Computed values

tetragonal BaAg4As2 [P42/mnm] was studied in r²SCAN+SOC (remark: doubtful: it includes the strain energy of another functional's geometry), where its formation energy equals -0.41 eV/atom.

A (110)-oriented film of Ti4IrCu (t ≈ 8 Å, outermost Cu atoms replaced with Ag) was studied in PBEsol, where its electronic density of states near the Fermi level (within about 0.2 eV) equals 1.145 states/eV per atom, its spin polarisation near the Fermi level equals 25.54 % and its largest local spin magnetic moment μ_spin equals 0.596 μ_B.

Within PBEsol+DMFT, Ni-site Au (12-fold site) in monoclinic ZrNi12 [C2/m] (substituted fraction x = 1/24) is found to have a largest lasting magnetic moment of any d shell in the paramagnetic regime of 0.309 μ_B and a largest instantaneous d-shell moment m_inst of 1.035 μ_B.

Within r2SCAN, La6Pt4CuAuIn6 [P-62m] is found to have a D_calc of 9.815 g/cm3, a mean distance to the closest neighbouring atom of 2.941 Å, a lattice parameter a of 7.747 Å, a c of 8.343 Å, an average distance from Cu to its 6 nearest neighbors of 2.772 Å and an average distance from Au to its 6 nearest neighbors of 2.865 Å.

Within HSE06, orthorhombic Cd2Hg4Zn6Te9Se3 [Fmm2] is found to have a calculated electronic band gap of 0.99 eV.

Within SOGGA, monoclinic V3WCo4Ge4 [Pm] is found to have a calculated electronic band gap of 0.00 eV.

A neutral Pt-on-Ag antisite in trigonal Pt2AgS3 [P-3m1] (36 atoms per supercell) was studied in rev-vdW-DF2 (remark: doubtful: the moment doesn't fit the electron count, so bands are partly filled on this k-mesh), where its total spin moment per cell equals 0.751 μ_B and its largest local spin magnetic moment μ_spin equals 0.198 μ_B.

A (110) slab of tetragonal Au5Ag4Al [P4/mmm] (4.2 Å thick layer) was studied in r²SCAN+rVV10, where its vacuum work function equals 4.75 eV.